Simulation summary

Q: What does rev-vdW-DF2 give for a 6-layer stack of MoS2 in AbA BcB CaC AbA BcB AbA stacking (sites lettered from the bottom, anions in capitals) (remark: not checked against measurements)?
A: The spacing between the facing atomic planes of layers 1 and 2 (from the bottom) is 3.016 Å, the spacing between the facing atomic planes of layers 2 and 3 (from the bottom) is 3.015 Å, the spacing between the facing atomic planes of layers 3 and 4 (from the bottom) is 3.015 Å, the spacing between the facing atomic planes of layers 4 and 5 (from the bottom) is 3.015 Å and the spacing between the facing atomic planes of layers 5 and 6 (from the bottom) is 3.016 Å.

Task: estimate the optB86b-vdW result for a 4-layer stack of GaS in AbbA BccB CaaC AccA stacking (sites lettered from the bottom, anions in capitals) (remark: not checked against measurements).
Answer: spacing between the facing atomic planes of layers 1 and 2 (from the bottom) 3.126 Å, spacing between the facing atomic planes of layers 2 and 3 (from the bottom) 3.121 Å and spacing between the facing atomic planes of layers 3 and 4 (from the bottom) 3.157 Å

Task: estimate the r2SCAN+rVV10 result for a 4-layer stack of GaSe in AbbA CaaC BccB CbbC stacking (sites lettered from the bottom, anions in capitals).
Answer: spacing between the facing atomic planes of layers 1 and 2 (from the bottom) 3.303 Å, spacing between the facing atomic planes of layers 2 and 3 (from the bottom) 3.299 Å and spacing between the facing atomic planes of layers 3 and 4 (from the bottom) 3.331 Å